Calculated properties

NbOF2 (P4/mmm) by SCAN => volume 16.4 Å³/atom
HgCdSTe (P3m1), -0.75% uniaxial strain along [11-20] by DFT-PBEsol => energy relative to the unstrained cell 0.201 meV/atom, uniaxial stress, positive in tension -0.281 GPa
MoVS4 (P-6m2) by DFT (LDA) => density of states within about 0.2 eV of the Fermi level 0.513 states/eV per atom, largest spin moment on one atom 0.000 μB
Bi₂Mn₄O₉ (Pbam) by PBE+U => magnetic moment 1.07 μB/atom